compound & symmetry & functional & result \\
\hline
monoclinic K$_{3}$La(AsO$_{4}$)$_{2}$ & P2$_{1}$ & r²SCAN & largest clamped film e31f 0.28 C/m²; largest harvesting figure 0.7 GPa \\
tetragonal C$_{12}$H$_{12}$Ag$_{2}$N$_{8}$Zn & P-42$_{1}$c & r2SCAN+rVV10 & rms displacement at 298 K (N, c) 0.146 Å; rms displacement at 298 K (N, perpendicular to c) 0.138 Å; rms displacement at 298 K (H, c) 0.223 Å; rms displacement at 298 K (H, perpendicular to c) 0.211 Å \\